crystal	system	method	remark	result
α-cristobalite SiO2(101) with 4.9 single silanols per nm²	band of the Si-O stretch of OH bonded to Si (mixed with the bend of OH bonded to Si; motion of the slab's own bonds; one mode per cell) at the reacting site before the step Hf-O-H* + SiH3(NiPr2) → Hf-O-SiH3* + HNiPr2 (earlier: HfCl4 binds at O-H and loses Cl as HCl, then H2O replaces the grafted group's Cl with OH, releasing HCl (three times)), 1.6 nm² cell	r²SCAN+rVV10	not checked against measurements	IR intensity per cell from the dynamic dipole normal to the surface 60 km/mol
β-Si3N4(0001) with 6.0 NH2 and 6.0 NH per nm²	band of the antisymmetric C-H stretch of CH2 bonded to two C (mixed with the antisymmetric C-H stretch of CH2 bonded to C and Si; antisymmetric C-H stretch of CH3 bonded to C; one mode per cell) at the reacting site after the step N-H* + Si(nPr)Cl3 → N-Si(nPr)Cl2* + HCl, 1.5 nm² cell	DFT-PBEsol	not checked against measurements; the product may have lower forms; rough, from few k-points	integrated IR absorption intensity per cell, summed over both in-plane polarisations 1.9 km/mol
bare Si(001) slab with the (2×1) reconstruction	band of the Si-Si stretch of SiH2 bonded to Si (one mode per cell) at the reacting site after the step Si2H6(g) → Si2H5* + H* (at the two atoms of one dimer (bare Si and bare Ge)), 2.4 nm² surface cell	DFT-PBEsol	not checked against measurements; the product may have lower forms	IR intensity per cell from the dynamic dipole normal to the surface 1.0 km/mol
hydroxylated α-Al₂O₃(0001) slab bearing 15.3 bridging OH per square nanometer of surface	band of the bend of OH bonded to two Al and Hf (mixed with the bend of OH bonded to two Al; the highest in wavenumber of 3 such; one mode per cell) at the reacting site after the step O-H* + Hf(OMe)4 → O-Hf(OMe)3* + MeOH, 1.4 nm² surface cell	rev-vdW-DF2	not checked against measurements; the product may have lower forms	IR intensity per cell from the dynamic dipole normal to the surface 67 km/mol
hydroxylated (1̄11) surface of monoclinic HfO₂ with 2.3 terminal OH/nm² and 2.3 bridging OH/nm²	band of the bend of OH bonded to two Hf (the highest in wavenumber of 5 such; one mode per cell) at the reacting site after the step O-H* + HfI4 → O-HfI3* + HI, 1.3 nm² surface cell	r²SCAN+rVV10	not checked against measurements; the product may have lower forms	IR intensity per cell from the dynamic dipole normal to the surface 0.4 km/mol